Simulation summary

When Hg6Se5S (C2) is calculated with r2SCAN (remark: doubtful: it includes the strain energy of another functional's geometry), the ΔE_mix vs. P3221 HgSe and P3221 HgS is 2.180 meV atom⁻¹.